La2ScInO [P4/mmm]; DFT-r2SCAN; minimum optical phonon frequency ω_min at the Γ point (imaginary modes negative) 52.31 1/cm
PtAu5 [No. 65]; DFT-r2SCAN; average volume per atom 17.1 Å³ per atom